DFT results

[HSE06] CaMg6Cu6 [P6/mmm], V_Mg (q = 0) (15-fold site), 39-atom cell, from the pure elements (remark: doubtful: it includes the strain energy of another functional's geometry): formation energy = 1.59 eV
[PBEsol] HfTa5Ag2 [P-4m2]: formation energy = 0.18 eV per atom
[PET-OMat-S (machine-learned potential)] W4Ta7Mo5 [P-43m]: transverse speed of sound in a polycrystal = 2.171 km/s, elastic Debye temperature = 284.0 K
[r2SCAN] CdGaAsS [R3m]: mean electron effective mass = 0.07 electron masses
[r²SCAN+rVV10] MnAu2Zn [Fm-3m]: density of states within about 0.2 eV of the Fermi level = 0.339 states/eV per atom, mean Fermi velocity = 10.46 10⁵ m/s, spin polarisation near the Fermi level = -23.18 %, largest spin moment on one atom = 4.224 μB
[r2SCAN] MgNi6In5 [C2/m]: lattice constant a = 13.84 Å, lattice constant b = 6.195 Å, lattice constant c = 4.384 Å, density = 8.837 g/cm³, mean distance to the nearest neighbour = 2.653 Å, β of the conventional cell = 108.1 °
[PBEsol] ZrNi2Cu [I4/mmm], (100)-oriented surface, 3.8 Å film: density of states within about 0.2 eV of the Fermi level = 1.137 states/eV per atom
[HISS] In3N2P [Imm2]: theoretical band gap = 0.29 eV
[r²SCAN-L] MgPtPdAg [Pmmm], V_Pt (q = 0), 32-atom cell: density of states within about 0.4 eV of the Fermi level = 0.370 states/eV per atom
[WC] AlB3N4 [R3m], (11-20)-oriented surface, 6.7 Å film: ionization potential = 5.38 eV
[HSE06] BaAu2SnSeS3 [P1]: hole mass (harmonic mean over directions) = 0.608 m_e, energy of mixing from BaAu2SnS4 and BaAu2SnSe4 in the I222 structure = 3.162 meV/atom
[HSE06] La3Zn8GaIn3 [P1], close pair: density of states within about 0.4 eV of the Fermi level = 0.336 states/eV per atom
[HSE06] CoPd4 [C2/m] (remark: doubtful: the cells may be in different spin or electronic states, so their differences needn't come from the stated change): density of states within about 0.4 eV of the Fermi level = 0.462 states/eV per atom
[r2SCAN] Nb2WCN2 [P-6m2], (11-20)-oriented surface, 4.4 Å film: work function = 4.15 eV
[PET-OMat-S (machine-learned potential)] Zr3TiFe4H4 [Fmm2]: shear modulus (Hill average) = 51.50 GPa, Young's modulus (Hill average) = 136.8 GPa, highest zone-centre vibration of the computed cell = 1152 cm⁻¹, energy of mixing from TiFeH and ZrFeH in the Pmma structure = 17.31 meV/atom, Poisson's ratio (Hill average) = 0.328, longitudinal speed of sound in a polycrystal = 5.377 km/s
[MACE-MPA-0 (machine-learned potential)] VMoNi8 [P4/m]: formation energy = -0.12 eV per atom
[r2SCAN] InGa7P2As6 [Cmm2], Sb_As (site 3 of 3), 1 in 12: theoretical widest gap near the Fermi level = 0.884 eV, theoretical gap between filled and empty levels = 0.884 eV
[PBEsol] Pt6CuSb [Fm-3m], In_Sb, 1 in 4 (remark: doubtful): substitution energy = -0.65 eV
[r2SCAN] MgYSn2 [I-42m], Mg_Y (q = 0) (12-fold site), 32-atom cell: mean outward shift of the defect site's first shell of neighbours = -0.032 Å, largest shift of a host atom = 0.064 Å
[LDA] In3Ga4P6As [Imm2], S_P (site 3 of 6), 1 in 12 (remark: doubtful: it includes the strain energy of another functional's geometry): substitution energy = 0.16 eV
[r2SCAN] V2W3N5 [Cm], O_i (q = 0), 30-atom cell: largest shift of a host atom = 0.616 Å
[r2SCAN] Ta2Nb6AsP7 [Pm], V_Nb (q = 0) (site 6 of 6), 32-atom cell: mean outward shift of the defect site's first shell of neighbours = -0.011 Å, largest shift of a host atom = 0.079 Å
[HSE06] La3YSc2O9 [Cm], V_O (q = 0) (site 6 of 9), 45-atom cell: theoretical widest gap near the Fermi level = 3.189 eV, theoretical gap between filled and empty levels = 1.798 eV
[PET-OMAD-S (machine-learned potential)] Ta5W2 [R-3m], W_Ta (q = 0) (next to 7 Ta and 1 W), 28-atom cell, W-rich: formation energy = -0.34 eV